First-principles data

When the etch step (*O)3SiBr + H2O(g) → (*O)3Si(OH) + HBr(g) (H2O replacing Br) on α-cristobalite SiO$_{2}$ cut along the (101) plane and hydroxylated to 4.9 Q³ Si–OH groups per nm² (1.63 nm² cell) is calculated with r2SCAN+rVV10 (remark: charges from the smooth valence density), the Bader effective charge of the reacting Si atom at the reaction's saddle point is 3.14 e, the Bader effective charge of the reacting Br atom at the reaction's saddle point is -0.70 e, the Bader effective charge of the reacting O atom at the reaction's saddle point is -1.40 e and the Bader effective charge of the reacting H atom at the reaction's saddle point is 0.69 e.